Computed values

Q: What does DD-r²SCAN give for Sc on Hf's site next to interstitial Li in monoclinic HfO2 (P21/c) (in its lowest form at each charge) (remark: not checked against measurements)?
A: The transition level ε(0/+1) measured from the VBM is 0.81 eV, the shift per unit pressure of the (+1/0) defect level measured from the valence band edge, E_T − E_V is 4 meV/GPa and the pressure dependence of the (+1/0) level depth below E_C, d(E_C − E_T)/dP is 4 meV/GPa.

Q: What does r2SCAN give for an extra Ag atom in amorphous Zr2Al2O7 (mean over cells' lowest sites) (remark: not checked against measurements; a learned potential made the glass)?
A: The transition level ε(+1/+2) measured from the VBM is 0.52 eV.

Q: What does r2SCAN give for the Be-Mg pair (Be_Si–Mg_Si) in 4H-SiC (both defects at cubic (k) sites of the Si sublattice, net magnetic moment 0 μB at q = -2 and 1 μB at q = -3, not the lowest-energy form but a metastable one at q = -3) (remark: the spin is unsure; the pair isn't bound at some charges; this method missed its lab check)?
A: The transition level ε(-3/-2) measured from the VBM is 1.24 eV and the transition level ε(-3/-2) measured down from the CBM is 1.36 eV.

Q: What does r²SCAN with HSE06 band edges give for Pt on B's site in BN (F-43m) (remark: spin-orbit coupling matters here, and is left out; less sure for a partly filled d or f shell; a charge may not be stable; an unsure finite-size correction; the host's gap may be too narrow)?
A: The transition level ε(+2/+3) measured from the VBM is 0.04 eV and the transition level ε(+2/+3) measured down from the CBM is 5.75 eV.

Q: What does HSE06 give for Gd on Mo's site in 3R-MoS2 (R3m) (remark: a charge may not be stable; not checked against measurements; 4f levels left out)?
A: The transition level ε(-3/-2) measured from the VBM is 1.12 eV and the transition level ε(-3/-2) measured down from the CBM is 0.18 eV.

Task: estimate the DD-r²SCAN result for the Al-H pair (Al_Si–H_i) in HfSiO4 (I41/amd) (ground-state configuration in each charge state) (remark: the pair may not be bound; not checked against measurements).
Answer: transition level ε(-2/0) measured from the VBM 6.13 eV, shift per unit pressure of the (0/-2) defect level measured from the valence band edge, E_T − E_V 10 meV/GPa and pressure dependence of the (0/-2) level depth below E_C, d(E_C − E_T)/dP 14 meV/GPa

Q: What does r²SCAN+rVV10 on r²SCAN geometries give for an extra Ge atom in organosilicate glass (SiCOH) with one methyl group to each Si (mean over cells' lowest sites) (remark: not checked against measurements; the glass is a bond-switching model)?
A: The transition level ε(0/+2) measured from the VBM is 1.53 eV.

Task: estimate the r²SCAN with HSE06 band edges result for a substitutional Ta impurity at the C site in Si2CN4 (Aea2) (remark: spin-orbit coupling matters here, and is left out; less sure for a partly filled d or f shell; a charge may not be stable; the host's gap may be too narrow; this method missed its lab check).
Answer: transition level ε(0/+1) measured from the VBM 3.17 eV, transition level ε(0/+1) measured down from the CBM 2.61 eV, transition level ε(-1/0) measured from the VBM 3.26 eV and transition level ε(-1/0) measured down from the CBM 2.52 eV

Task: estimate the dielectric-dependent range-separated hybrid r²SCAN result for vanadium on Ti's site in free-standing monolayer TiS3 (remark: such values missed their lab check).
Answer: transition level ε(-1/0) measured from the VBM 1.52 eV, transition level ε(-1/0) measured down from the CBM -0.02 eV and vacuum-referenced (0/-1) charge transition level -4.50 eV

Task: estimate the DD-RSH-CAM result for a Ru interstitial in Al4Sb3As (P-43m) (chemically ordered alloy) (remark: a lower state may be missing; spin-orbit coupling matters here, and is left out; less sure for a partly filled d or f shell; this method missed its lab check).
Answer: transition level ε(0/+1) measured from the VBM 0.51 eV and transition level ε(0/+1) measured down from the CBM 0.96 eV

Q: What does HSE06 give for a substitutional Rh impurity at the W site in WO3 (P21/c) (remark: less sure for a partly filled d or f shell; a charge may not be stable; the host's gap is unsure)?
A: The transition level ε(-2/-1) measured from the VBM is 1.74 eV, the transition level ε(-2/-1) measured down from the CBM is 1.43 eV, the transition level ε(-3/-2) measured from the VBM is 1.79 eV and the transition level ε(-3/-2) measured down from the CBM is 1.37 eV.

Q: What does HSE06 give for a substitutional Ir impurity at the Ga site in cubic GaAs (M_tot = 1 μ_B at q = +1, M_tot = 2 μ_B at q = 0) (remark: the spin is unsure)?
A: The transition level ε(0/+1) measured from the VBM is 0.52 eV and the transition level ε(0/+1) measured down from the CBM is 0.83 eV.

Q: What does HSE06 give for the Al-Na pair (Al_Si–Na_i) in quartz (SiO2) (P3221) (ground-state configuration in each charge state) (remark: not checked against measurements)?
A: The transition level ε(0/+1) measured from the VBM is 0.45 eV, the shift per unit pressure of the (+1/0) defect level measured from the valence band edge, E_T − E_V is 5 meV/GPa and the pressure dependence of the (+1/0) level depth below E_C, d(E_C − E_T)/dP is 100 meV/GPa.

Q: What does PBEsol on r²SCAN geometries give for one Ag interstitial in carbon-doped oxide (SiCOH) with one in four bridges being CH2 (cell average, taking the minimum-energy configuration from each cell) (remark: not checked against measurements; the glass is a bond-switching model)?
A: The transition level ε(-1/+1) measured from the VBM is 2.88 eV.

Q: What does r²SCAN with HSE06 band edges + a polaron self-interaction correction give for Sr on Al's site in InAl3As4 (P-43m) (an ordered alloy) (remark: this method missed its lab check)?
A: The transition level ε(-1/0) measured from the VBM is 0.61 eV and the transition level ε(-1/0) measured down from the CBM is 1.54 eV.

Task: estimate the HSE06 result for the Zn-vacancy pair (Zn_Al–V_Al) in α-Al2O3 (ground-state configuration in each charge state) (remark: the spin is unsure; not checked against measurements).
Answer: transition level ε(-2/-1) measured from the VBM 1.81 eV, shift per unit pressure of the (-1/-2) defect level measured from the valence band edge, E_T − E_V 6 meV/GPa and pressure dependence of the (-1/-2) level depth below E_C, d(E_C − E_T)/dP 46 meV/GPa